Computed values

compound  space group  system  method  remark  surface energy [J/m2]
ZnLaCa  I4mm  (100) face, d_slab = 7.2 Å  WC  doubtful: it includes the strain energy of another functional's geometry  1.08
Al2CoRh  Fm-3m  (110) face, d_slab = 12.3 Å  HSE  doubtful: it includes the strain energy of another functional's geometry  2.20
ReTl2Cl6  Fm-3m  (111) face, d_slab = 11.2 Å  BLYP  not the ground state; doubtful: it includes the strain energy of another functional's geometry  0.04
CrW2TiN2  P4mm  (110) face, d_slab = 6.3 Å  MACE-MPA-0 (machine-learned potential)  -  1.88
BaMg3La2  P4/mmm  (101) surface, 11.4 Å film  BEEF-vdW  doubtful: it includes the strain energy of another functional's geometry  0.80
SnNi2U2  P4/mbm  (100) face, d_slab = 10.0 Å  GGA-PBEsol  -  1.84
Al2Mo4WTa  R-3m  (11-20) face, d_slab = 8.9 Å  EAM (force field)  -  1.68
Sr3Ga4  Immm  (100) surface, 4.3 Å film  r²SCAN  -  0.71
W3Nb4  R-3m  (0001) face, d_slab = 13.0 Å  HISS+SOC  doubtful: it includes the strain energy of another functional's geometry  3.64
TiCu2Li2S4  I-42m  (001) face, d_slab = 5.6 Å  DFT-LDA  doubtful: it includes the strain energy of another functional's geometry  0.60
NiAl5  P-3m1  (10-10) surface, 7.3 Å film  HSE  doubtful: it includes the strain energy of another functional's geometry  1.10
ZnMg2S2Se  Cmc21  (100) face, d_slab = 17.9 Å  r²SCAN  -  0.63
Mo4W3Ta  Immm  (010) face, d_slab = 11.2 Å  HISS  doubtful: it includes the strain energy of another functional's geometry  3.69
CoFeCaC2  I-4m2  (100) face, d_slab = 6.8 Å  r²SCAN  -  2.14
In2AlN3  I-4m2  (100) surface, 5.1 Å film  HSE  -  1.77
Zr5Se4  I4/m  (001) face, d_slab = 3.6 Å  HSE  doubtful: it includes the strain energy of another functional's geometry  1.22